Task: estimate the r2SCAN+rVV10 result for Sr3GaAlP4(001) (#5).
Answer: surface formation energy 0.8 J m⁻²

Q: What does r2SCAN give for the (11-20) surface of TaW4 (R-3m)?
A: The surface formation energy is 3.4 J m⁻².